[r2SCAN meta-GGA] Zr(C₂O₄)(OH)₂ in C2/c, No. 15: ε∞ = 3.13, ionic dielectric constant ε_ion = 4.39, refractive index (RI) = 1.77, linear birefringence = 0.205, optical reflectivity at photon energies below Eg = 0.077, electronic part of the polarisability (αel) = 11.1 Å³ per formula unit